Computed values

defect complex of an oxygen vacancy and an added hydrogen atom near the a-Al₂O₃/a-SiO₂ heterointerface, z = 0.5 Å into amorphous SiO₂, with z = 0 at interface 1
functional: HSE06
remark: one site in one model; an unsure charge correction; not checked against measurements
EB, positive when bound, relative to interstitial H 4.3 Å deep in amorphous SiO₂, EF at the centre of the amorphous Al₂O₃ gap: 1.19 eV